{"compound": "bulk solid Sc₂O₃", "space_group": "Ia-3", "system": "etch reaction 1/2 Sc2O3(s) + 3 H(Me2amd)(g) → Sc(Me2amd)3(g) + 1.5 H2O(g) (Me2amd = N,N'-dimethylacetamidinate)", "method": "ωB97M-V//r2SCAN+rVV10", "remark": "only r2SCAN+rVV10 has a lab check's verdict", "overall ΔE per removed atom [eV]": 2.22}